Calculated properties

Task: estimate the r2SCAN+rVV10 result for Mg2HgSe3 (Cc).
Answer: gap slope with pressure 63.5 meV/GPa, calculated gap slope with log volume -3.25 eV, calculated least direct gap slope with log volume -3.25 eV and hydrostatic bulk modulus 51.2 GPa

Q: What does r2SCAN give for Ta2Ir3B5 (No. 44)?
A: The unscreened plasma energy of free electrons is 4.13 eV, the least unscreened plasma energy over polarisations is 2.53 eV, the sunlight absorbed by an opaque piece is 43 %, the daylight through a 10 nm film is 19 %, the width of hyperbolic range is 0.00 eV and the mean interband ε2 from 800 to 2500 nm is 31.

Task: estimate the r2SCAN shifted to the HSE06 gap result for Ag2HgOCl2 (No. 36).
Answer: refractive index at long wavelengths 2.04, electronic permittivity 4.17, refractive index at 589 nm 2.15, birefringence at long wavelengths 0.147, birefringence at 589 nm 0.173 and onset of direct absorption at 1 per μm 2.51 eV

Q: What does r2SCAN give for Nb14AlSn (P4/mmm)?
A: The bulk modulus is 168 GPa.

Task: estimate the HSE06 result for KCuMoCl6 (No. 15).
Answer: calculated least direct gap 1.62 eV

Task: estimate the r2SCAN+U result for FrMnF3 (No. 221).
Answer: energy above hull 19 meV/atom, density 6.60 g/cm³ and formation energy with spin-orbit coupling -2.955 eV/atom

Task: estimate the r2SCAN result for BiScV2O8 (No. 164).
Answer: electron effective mass 1.80 m_e

Task: estimate the r2SCAN result for La6Zn5Sb (No. 65).
Answer: width of hyperbolic range 0.00 eV and mean interband ε2 from 800 to 2500 nm 38

Task: estimate the r2SCAN result for HfZrTi (No. 187).
Answer: magnetic moment 0.05 μB/atom

Q: What does r2SCAN give for Y3RhN (No. 63)?
A: The electrons per atom (filled shells, Y 4d) is 1.8, the band centre from the Fermi level (filled shells, Y 4d) is -2.22 eV, the electrons per atom (filled shells, Rh 4d) is 8.4, the band centre from the Fermi level (filled shells, Rh 4d) is -2.39 eV, the electrons per atom (filled shells, N 2p) is 4.2 and the band centre from the Fermi level (filled shells, N 2p) is -3.40 eV.

Task: estimate the r2SCAN+rVV10 result for C14H28Al4B2Br14N4 (No. 2).
Answer: electron mass (at 6° from the normal to the ab plane) 37 m_e

Q: What does r2SCAN+rVV10 give for C12H17ClN2OS (P-1)?
A: The formation energy is -0.20 eV/atom.

Q: What does r2SCAN give for Y3Mg2AgAu2In (No. 38)?
A: The states at Fermi level with spin-orbit coupling is 0.58 per eV per atom.

Q: What does r2SCAN+rVV10 shifted to the HSE06 gap give for Ba4HgI5 (No. 71)?
A: The calculated onset above band gap is 0.20 eV, the onset of direct absorption at 10 per μm is 1.15 eV, the direct absorption at 589 nm is 8.5 per μm and the efficiency of an ideal solar cell 0.5 μm thick by direct absorption is 13.1 %.

Task: estimate the r2SCAN result for LaRuAs2 (No. 139).
Answer: plasma frequency 3.81 eV, rms Fermi velocity 6.07 ×10⁵ m/s, resistivity times mean free path 24.7 ×10⁻¹⁶ Ω m², lowest plasma frequency 1.44 eV, highest plasma frequency 4.55 eV and resistivity times mean free path along best axis 18.0 ×10⁻¹⁶ Ω m²

Q: What does r2SCAN+SOC give for C12H8N4O9 (P-1)?
A: The valence spin splitting is 0.00 meV, the valence spin splitting coefficient α is 0.00 eV Å, the conduction spin splitting is 0.00 meV and the conduction spin splitting coefficient α is 0.00 eV Å.

Task: estimate the r2SCAN+U+rVV10 result for RbNaCoBr4 (No. 11).
Answer: magnetic moment 0.00 μB/atom

Task: estimate the r2SCAN result for HfZrSnC (P-3m1).
Answer: reflectance (450 nm) 49 %, reflectance (550 nm) 47 %, reflectance (633 nm) 47 % and reflectance (650 nm) 48 %

Task: estimate the r2SCAN result for Sc3RuSi3 (No. 62).
Answer: mean Bader charge (Sc) 1.52 e, mean Bader charge (Ru) -1.42 e and mean Bader charge (Si) -1.05 e

Q: What does r2SCAN+rVV10 give for Tl4CrPu3S8 (No. 166)?
A: The magnetisation is 0.52 T.

Q: What does r2SCAN give for Ca2CuScO3Se (P4/nmm)?
A: The field gradient Vzz (Cu) is -0.32 ×10²¹ V/m², the field gradient's asymmetry (Cu) is 0.00, the quadrupole coupling size (Cu) is 1.71 MHz, the highest NQR line (Cu) is 0.857 MHz, the field gradient Vzz (Sc) is 6.44 ×10²¹ V/m² and the field gradient's asymmetry (Sc) is 0.00.

Q: What does r2SCAN give for FeCuSb4 (No. 10)?
A: The magnetic moment is 0.00 μB/atom.

Q: What does r2SCAN give for Hf2NiPtCu2Al2 (No. 115)?
A: The plasma frequency is 3.49 eV, the rms Fermi velocity is 4.41 ×10⁵ m/s and the resistivity times mean free path is 18.7 ×10⁻¹⁶ Ω m².

Task: estimate the r2SCAN+rVV10 result for Sr5SiSb2 (Pnma).
Answer: elastic constant (C44) 28.3 GPa, elastic constant (C55) 17.8 GPa and elastic constant (C66) 26.9 GPa

Q: What does r2SCAN+rVV10 give for Fr2KBr3 (P-3m1)?
A: The electron density of states mass is 0.35 m_e, the effective density of conduction states at 300 K is 5.3e+18 per cm³, the distance to the next conduction band is 1.26 eV, the hole mass is 5.0 m_e, the hole density of states mass is 12 m_e and the effective density of valence states at 300 K is 1e+21 per cm³.

Task: estimate the HSE06 result for LiCdPO4 (Pna21).
Answer: calculated band gap 5.23 eV

Task: estimate the HSE06 result for BaCePt2As2 (P-3m1).
Answer: sizes of the largest moments within atomic spheres (Ce) 0.99 μB

Q: What does r2SCAN+U shifted to the HSE06 gap give for Cs2Mn(CO3)2 (No. 166)?
A: The refractive index at 589 nm (across c) is 1.74 and the refractive index at 589 nm (along c) is 1.59.

Q: What does r2SCAN give for HfFe6Sn6 (No. 191)?
A: The mean Bader charge (Hf) is 1.33 e, the mean Bader charge (Fe) is 0.03 e and the mean Bader charge (Sn) is -0.25 e.

Q: What does r2SCAN give for LaZn2Ga4 (No. 65)?
A: The formation energy is -0.33 eV/atom.

Task: estimate the r2SCAN result for TaVB (Pnma).
Answer: volume 12.0 Å³/atom

Task: estimate the r2SCAN+rVV10 result for Sr3Zn2Sb4 (C2/m).
Answer: states at Fermi level with spin-orbit coupling 0.10 per eV per atom